Computed values

According to r2SCAN+rVV10, a V3Si(110)/SrTiO3(110) junction has a shortest nearest-neighbor distance across the interface of 1.85 Å and an interface dipole (ID) of -0.0878 eV. At the r2SCAN meta-GGA level, FeCo6Ga3 (space group P21/m) shows a volume per atom of 11.6 Å³ per atom. According to r2SCAN+rVV10 with HSE06 band edges, InGaP2(112) [zincblende (110)] covered by rhombohedral MoS2(0001) has an E_v(film) - E_v(substrate) of -0.176 eV and an E_c(film) - E_c(substrate) of -0.546 eV. At the r2SCAN+rVV10 level, Fm-3m Cu(110) on Pm-3m SrZrO3(110), fit 2 shows a shortest nearest-neighbor distance across the interface of 1.88 Å and an interface dipole (ID) of 1.24 eV. According to r2SCAN meta-GGA, the (0001) surface of Ca6N3ClF2 (space group P-3m1) (remark: may be polar) has a surface energy γ of 1.60 J/m^2. At the r2SCAN+rVV10 level, F-43m AlSb(110) on P-3m1 CaMg2Sb2(10-11) shows a work of separation (WoS) of 0.390 J/m^2, a shortest nearest-neighbor distance across the interface of 2.78 Å and an interface dipole (ID) of 1.04 eV. According to r2SCAN+rVV10 with HSE06 band edges, the NbP(103)/Ag2ZnSiS4(010) interface (remark: this method failed a lab check: a barrier's change between two metals on one substrate) has an n-type barrier height of 1.40 eV and a p-type barrier height of 1.58 eV. According to a dielectric-dependent hybrid with spin–orbit coupling, K0.5Ag0.5NbO3/BiLuO3 on PrScO3(001) (remark: this method failed a lab check: barrier for electrons) has an E_c(second layer) - E_c(first layer) of 1.66 eV.